[HSE06] CdKTe3Y (Cmcm): calculated Eg = 2.28 eV
[r²SCANh] BeCa16La7O48Sb8 (P1): calculated Eg = 0.00 eV
[r2SCAN] KO5PdRbTe (P-1): calculated Eg = 2.42 eV
[DD-RSH-CAM with spin-orbit coupling] Ga2Mg2N4Sr (P4/m): calculated Eg = 3.32 eV
[HSE06] BaGa2Si2Se8 (P422): calculated Eg = 2.76 eV
[HSE06] Cl6RuZn2 (C2/m): calculated Eg = 3.64 eV
[HSE06] Sr2Nd2O5 (Cmcm) (remark: 4f levels left out): calculated Eg = 4.43 eV
[r2SCAN] Ag7Au11In2 (R-3m): calculated Eg = 0.00 eV
[HSE06] CdS4Tb2 (Fd-3m) (remark: 4f levels left out): calculated Eg = 1.99 eV
[r2SCAN] N3Sc2Ti2 (R-3m), ISPIN = 1: calculated Eg = 0.00 eV
[HSE06] Ac4C9 (I-43d): calculated Eg = 0.86 eV
[r2SCAN] CoLi3O8Sn2 (P-1): calculated Eg = 0.18 eV